- Sr₃Hf₂ZrO₉ (P4/mmm), -1.5% isotropic strain within the (001) plane: r2SCAN meta-GGA CBM effective mass 0.51 m0
- CdMgBr₂I₂ (Pmm2): PBE+D3(BJ)+SOC CBM effective mass 0.32 m0
- Ba3Ti2SnO9 (Cmmm), -2.4% uniaxial strain along [100]: r2SCAN+D3(BJ)-ATM (remark: doubtful) CBM effective mass 1.47 m0
- Hf3TiS5Se3 (P3m1): rVV10 (remark: doubtful: the gap is so narrow that the bands may be inverted) CBM effective mass 1.06 m0